ilmenite MgSnO3, antimony-for-tin substitution (Sb_Sn)
functional: the study of a defect (r2SCAN, against HSE06's band edges, with one trapped carrier's self-interaction removed)
defect's formation energy in mid-gap, under the growth that favours it: -0.97 eV

Zn15Ge16SbP32 [#82]
functional: DFT (r2SCAN)
volume: 20 Å³/atom

Y2Co3Si [R-3m], (20-25) surface, no spin
functional: DFT (PBEsol)
work function: 3.4 eV

Zr3SnO8 [#215]
functional: the study of doping limits (r2SCAN, against HSE06's band edges)
n-type doping limit below the conduction-band bottom: 1.57 eV
p-type doping limit above the valence-band top: 1.87 eV

ilmenite-type NaNbO3
functional: r2SCAN+rVV10
net moment: 0.0 μB/atom

NaSc3S4 [#194]
functional: DFT (r2SCAN)
density: 3.13 g/cm³
energy above competing phases: 18 meV/atom
cohesive energy: 5.18 eV/atom
states at Fermi level: 0.43 per eV per atom

C22F14 [C2/m]
functional: r2SCAN+rVV10
net moment: 0.0 μB/atom

TlZnPO4 [#4]
functional: hybrid DFT (HSE06)
computed band gap: 5.1 eV